According to HSE06 on r2SCAN geometries, an extra lithium atom in organosilicate glass (SiCOH) in which every Si bears one methyl group (charge +1, mean over cells) (remark: not checked against measurements; the glass is a bond-switching model) has a diffusion barrier for 10 Å of travel starting at the global-minimum site of 0.89 eV. At the r2SCAN meta-GGA level, a Ga atom (neighbours O at 1.91, 1.93, 1.96 and 2.17 Å; H at 1.67 Å; nearest metal Ga at 3.10 Å; 1.67 Å from the defect) at an O vacancy holding one H (charge +1; as H on metal; the missing O was bonded to 1 In, 1 Ga and 1 Zn; nearest metals Ga at 2.0 Å, In at 2.3 Å, Zn at 2.5 Å, Ga at 2.8 Å and Ga at 3.2 Å) in amorphous-phase InGaZnO4 (remark: such values missed their lab check; a learned potential made the glass) shows a gallium-71 quadrupolar coupling C_Q of -21.3 MHz and an asymmetry parameter η of the electric field gradient tensor of 0.23. At the harmonic transition-state theory on r2SCAN+rVV10//rev-vdW-DF2 level, the elementary step CH2CH* + O* → CH2C* + OH* on Ru(10-15) (remark: the same calculation in rev-vdW-DF2 missed its lab check on barriers) shows a log10(k_f/s⁻¹) at 200 °C, per site at unit coverages of -2.4, a log10(k_f/s⁻¹) at 300 °C, per site at unit coverages of 0.4, a log10(k_f/s⁻¹) at 400 °C, per site at unit coverages of 2.3 and a log10 of the reverse rate constant in s⁻¹ at 300 °C, per site at unit coverages of -2.0. According to r2SCAN meta-GGA, the Mo_Al–Vac_Al pair in Al (#225) (in the lowest form on its migration path) (remark: the same calculation in PBEsol missed its lab check) has a relaxation volume of -7.3 Å^3. At the r2SCAN+rVV10 with PBEsol's Born charges and ε∞ level, (La, Na) co-doped Ruddlesden-Popper Sr3Ti2O7 (2 La and 2 Na on Sr sites per 2 formula units) (lowest arrangement found, stress-free, space group Cc, the ideal Ruddlesden-Popper cell's axes a ≤ b, single domain at 0 K and fixed strain) (remark: this method missed its lab check; the cell is polar, so this may be a frozen ferroelectric's response) shows a lowest principal static dielectric constant of 17.0, a second-largest principal static dielectric constant of 66.7 and a largest principal component of the total (electronic + ionic) static dielectric tensor of 75.4. According to a collision-limit estimate on CCSD(T)//PBE0-D3(BJ), the gas-phase reaction Li(OtBu) → Li + OtBu (remark: not checked against measurements) has a log10 of an upper bound on the high-pressure rate constant in s⁻¹ at 200 °C of -26.3, a log10 of an upper bound on the high-pressure rate constant in s⁻¹ at 300 °C of -18.7 and a log10 of an upper bound on the high-pressure rate constant in s⁻¹ at 400 °C of -13.5. According to HSE06-D3(BJ)//r2SCAN+rVV10, the reaction butanal → C4H8O* (in which the surface's Si-N bond parts) on amorphous Si3N4 with 4.3×10¹⁴ cm⁻² NH2 and 4.3×10¹⁴ cm⁻² NH (1.16 nm² cell) (remark: r2SCAN+rVV10 missed its lab check on barriers; its edge-sharing tetrahedra may be unusually reactive; one patch of a glass that a learned potential made; the slab has a lower form) has an E_a from the adsorbed state of 0.79 eV and a transition-state energy relative to the separated reactants of 0.05 eV. According to r2SCAN ΔSCF on r2SCAN+rVV10 geometries, an F atom (in FN; bonded to N; accepting an H bond from O) of reacted NF3 (split into FNO (with O from the slab, with no bond to the surface) and 2 × F (on Si)) on dried amorphous SiO2, with strained, exposed Si and 1.4 free OH per nm² (coverage 0.69 per nm²) (remark: its lab check passed, but had no case like this; one small patch, and a learned potential made the glass; the surface is metastable, as it has a lower form; other products may be lower; less sure, as electrons probably drifted into a level that the hole pulls down) has a F 1s core-electron binding energy (CEBE) from the adsorbate-free substrate's vacuum level on a scale anchored to one measured line of 690.29 eV. According to HSE06 hybrid DFT, a H_i center in anatase TiO2 (#141) (in its lowest form at each charge) (remark: not checked against measurements) has a shift of the defect formation energy on -1.5% hydrostatic volume change, q = +1, Fermi level pinned at the valence band maximum of 53 meV, a change in defect formation energy at -2% biaxial strain in the (001) plane for charge state +1, with the Fermi level at the VBM of 22 meV and an E_form(ε = -1%) − E_form(ε = 0), uniaxial σ ∥ [100], q = +1, E_F = E_V, lowest-energy orientation of -5 meV. According to GGA-PBEsol, the rutile polymorph of TiO2 ((001) film clamped to the lattice of MoO2, space group I-4, the ideal rutile cell's axes a ≤ b, single domain at 0 K and fixed strain) (remark: the same calculation in r2SCAN+rVV10 missed its lab check; undoped rutile TiO2 comes out much too soft) has an out-of-plane dielectric constant between fields of ±1 MV/cm of 92.0, an out-of-plane induced polarization at 1 MV/cm of 8.06 μC cm⁻² and a stored energy density U (E = 1 MV/cm, out of plane) of 4.00 J/cm³. At the GGA-PBEsol level, a Ge_Be center in alpha-BeO (charge +2) shows an on-site spring constant k_min of germanium in the most compliant direction of 36.2 eV/Å², an on-site IFC of Ge (intermediate axis) of 41.8 eV/Å² and a Ge self-force constant along the stiffest principal axis of 41.8 eV/Å². At the RPBE level, the Σ61 (954)[-111] symmetric tilt grain boundary in bcc Ta (remark: not checked against measurements; may depend on the cell's size) shows a W_sep of 4.25 J m-2.